rVV10 run on C2N2O (Cmce, no. 64) (remark: without LO-TO splitting) finished: maximum zone-center phonon frequency (no LO-TO splitting) = 2285 cm-1